Simulation summary

ordered Ga0.7Al0.3 (C2/m), (110) facet, 3.8 Å film by HSE => calculated bandgap 0.00 eV
SrCa2Ga9 intermetallic (R-3m) by HSE => calculated bandgap 0.00 eV
strontium platinum zinc germanide SrPt2ZnGe (I-4m2), (100) facet, 6.5 Å film by HSE => calculated bandgap 0.00 eV
TiNbSi4 (F222) by LDA => calculated bandgap 0.00 eV
Na2O (P42/mnm) by HSE => calculated bandgap 2.41 eV
potassium gold iodide KAuI4 (P21/c), (001) facet, 13.5 Å film by HSE => calculated bandgap 1.31 eV
Mg2Pb2Se3Te (P1), (010) facet, 4.2 Å film by GGA-PBEsol => calculated bandgap 2.04 eV
Fe2Co2Ni intermetallic (I4mm), (100) facet, 7.4 Å film by vdW-DF-cx => calculated bandgap 0.00 eV
SrNi2In2 intermetallic (C2/m) by HSE => calculated bandgap 0.00 eV
ScSbS3 (P21/m) by HSE06+D3(BJ) => calculated bandgap 1.16 eV
hafnium tantalum silicide HfTaSi (I4/mmm), (001) facet, 21.7 Å film by HSEsol => calculated bandgap 0.00 eV
Ga3Al2As3Sb2 (Cm) by HISS+SOC => calculated bandgap 1.62 eV